| Formula | Symmetry | Case | Method | Remark | Result |
|---|---|---|---|---|---|
| (1 1 0) Ta2W surface | Cmcm | t_film = 9.4 Å | mBEEF | - | calculated energy band gap 0.00 eV |
| AgTlGeF6 | P312 | oxygen incorporated on the fluorine sublattice (O_F), dopant: O, 16.7% | HSE12 | doubtful | calculated maximum gap around the Fermi energy 2.729 eV |
| Hf2Si | I4/mcm | Pb substituting for Hf, 1 in 16 | rev-vdW-DF2 | - | near-Fermi-level density of states (DOS, window half-width ≈ 0.4 eV) 0.495 states/eV per atom |
| LiAlP2S6 | - | selenium incorporated on the phosphorus sublattice (Se_P) in a sheet, 1 out of 8 | r2SCAN | doubtful: it includes the strain energy of another functional's geometry | substitution energy 3.45 eV |